TaNb₂Ga₂ (P4/mbm), spin-orbit: if heavy / Ziman's formula (on r2SCAN's electron-phonon coupling, with PBEsol's spin-orbit correction) / temperature coefficient of the phonon-limited resistivity at room temperature (r2SCAN, with any spin-orbit correction) 0.370 % per K
ThRh₂Zn (P4/mmm), spin-orbit: if heavy / Ziman's formula (on r2SCAN's electron-phonon coupling, with PBEsol's spin-orbit correction) / temperature coefficient of the phonon-limited resistivity at room temperature (r2SCAN, with any spin-orbit correction) 0.348 % per K
WMoB₄ (Pmmn), spin-orbit: if heavy / Ziman's formula (on r2SCAN's electron-phonon coupling, with PBEsol's spin-orbit correction) / temperature coefficient of the phonon-limited resistivity at room temperature (r2SCAN, with any spin-orbit correction) 0.477 % per K
SrPt2AuO6 (Cmmm), spin-orbit: if heavy / Ziman's formula (on r2SCAN's electron-phonon coupling, with PBEsol's spin-orbit correction) / temperature coefficient of the phonon-limited resistivity at room temperature (r2SCAN, with any spin-orbit correction) 0.425 % per K
La₂SnTe (P4/mmm), spin-orbit: if heavy / Ziman's formula (on r2SCAN's electron-phonon coupling, with PBEsol's spin-orbit correction) / temperature coefficient of the phonon-limited resistivity at room temperature (r2SCAN, with any spin-orbit correction) 0.348 % per K
Hf₂Al₅Si (P4̄m2), spin-orbit: if heavy / Ziman's formula (on r2SCAN's electron-phonon coupling, with PBEsol's spin-orbit correction) / temperature coefficient of the phonon-limited resistivity at room temperature (r2SCAN, with any spin-orbit correction) 0.396 % per K
Re₂B (P6₃/mmc), spin-orbit: if heavy / Ziman's formula (on r2SCAN's electron-phonon coupling, with PBEsol's spin-orbit correction) / temperature coefficient of the phonon-limited resistivity at room temperature (r2SCAN, with any spin-orbit correction) 0.396 % per K
Ca₇LuPd₈ (Pm3̄m), spin-orbit: if heavy / Ziman's formula (on r2SCAN's electron-phonon coupling, with PBEsol's spin-orbit correction) / temperature coefficient of the phonon-limited resistivity at room temperature (r2SCAN, with any spin-orbit correction) 0.344 % per K
MAX-phase Ta₂GaC, spin-orbit: if heavy / Ziman's formula (on r2SCAN's electron-phonon coupling, with PBEsol's spin-orbit correction) / temperature coefficient of the phonon-limited resistivity at room temperature (r2SCAN, with any spin-orbit correction) 0.390 % per K
Hf₄Ni₃CuSn₄ (P4̄3m), spin-orbit: if heavy / Ziman's formula (on r2SCAN's electron-phonon coupling, with PBEsol's spin-orbit correction) / temperature coefficient of the phonon-limited resistivity at room temperature (r2SCAN, with any spin-orbit correction) 0.365 % per K
Sc₂HfB₄O (R3̄m), spin-orbit: if heavy / Ziman's formula (on r2SCAN's electron-phonon coupling, with PBEsol's spin-orbit correction) / temperature coefficient of the phonon-limited resistivity at room temperature (r2SCAN, with any spin-orbit correction) 0.511 % per K
Th₃As₂Se (Immm), spin-orbit: if heavy / Ziman's formula (on r2SCAN's electron-phonon coupling, with PBEsol's spin-orbit correction) / temperature coefficient of the phonon-limited resistivity at room temperature (r2SCAN, with any spin-orbit correction) 0.345 % per K
Li₂Ir (P6/mmm), spin-orbit: if heavy / Ziman's formula (on r2SCAN's electron-phonon coupling, with PBEsol's spin-orbit correction) / temperature coefficient of the phonon-limited resistivity at room temperature (r2SCAN, with any spin-orbit correction) 0.371 % per K
TaMn (Pm3̄m), spin-orbit: if heavy / Ziman's formula (on r2SCAN's electron-phonon coupling, with PBEsol's spin-orbit correction) / temperature coefficient of the phonon-limited resistivity at room temperature (r2SCAN, with any spin-orbit correction) 0.393 % per K
Hf₂TlC MAX phase, spin-orbit: if heavy / Ziman's formula (on r2SCAN's electron-phonon coupling, with PBEsol's spin-orbit correction) / temperature coefficient of the phonon-limited resistivity at room temperature (r2SCAN, with any spin-orbit correction) 0.384 % per K
Cu3Ti-type Cu₃Sn / Ziman's formula (on r2SCAN's electron-phonon coupling, with PBEsol's spin-orbit correction) / temperature coefficient of the phonon-limited resistivity at room temperature (r2SCAN, with any spin-orbit correction) 0.350 % per K
ScHf₂ZrOs₄ (I4/mmm), spin-orbit: if heavy / Ziman's formula (on r2SCAN's electron-phonon coupling, with PBEsol's spin-orbit correction) / temperature coefficient of the phonon-limited resistivity at room temperature (r2SCAN, with any spin-orbit correction) 0.362 % per K
ScHf₇Os₈ (Pm3̄m), spin-orbit: if heavy / Ziman's formula (on r2SCAN's electron-phonon coupling, with PBEsol's spin-orbit correction) / temperature coefficient of the phonon-limited resistivity at room temperature (r2SCAN, with any spin-orbit correction) 0.359 % per K
Mo₅P₄Te₂ (R3m), spin-orbit: if heavy / Ziman's formula (on r2SCAN's electron-phonon coupling, with PBEsol's spin-orbit correction) / temperature coefficient of the phonon-limited resistivity at room temperature (r2SCAN, with any spin-orbit correction) 0.402 % per K
Mo₃P₂Te₂ (R3m), spin-orbit: if heavy / Ziman's formula (on r2SCAN's electron-phonon coupling, with PBEsol's spin-orbit correction) / temperature coefficient of the phonon-limited resistivity at room temperature (r2SCAN, with any spin-orbit correction) 0.389 % per K
NiAs-type scandium monotelluride, spin-orbit: if heavy / Ziman's formula (on r2SCAN's electron-phonon coupling, with PBEsol's spin-orbit correction) / temperature coefficient of the phonon-limited resistivity at room temperature (r2SCAN, with any spin-orbit correction) 0.358 % per K
ThRhPd₂ (P4/mmm), spin-orbit: if heavy / Ziman's formula (on r2SCAN's electron-phonon coupling, with PBEsol's spin-orbit correction) / temperature coefficient of the phonon-limited resistivity at room temperature (r2SCAN, with any spin-orbit correction) 0.349 % per K
TaNbGeSi3 (P4mm), spin-orbit: if heavy / Ziman's formula (on r2SCAN's electron-phonon coupling, with PBEsol's spin-orbit correction) / temperature coefficient of the phonon-limited resistivity at room temperature (r2SCAN, with any spin-orbit correction) 0.396 % per K
HfGeSi (Cmcm), spin-orbit: if heavy / Ziman's formula (on r2SCAN's electron-phonon coupling, with PBEsol's spin-orbit correction) / temperature coefficient of the phonon-limited resistivity at room temperature (r2SCAN, with any spin-orbit correction) 0.383 % per K